First-principles data

With PBE0-D3(BJ)//ωB97X-D3(BJ), we obtain for ion-pair production in the gas phase (e + GaH3(CO) → CO⁺ + GaH3⁻ + e) (remark: not checked against measurements) a thermochemical threshold energy at 0 K of 13.98 eV.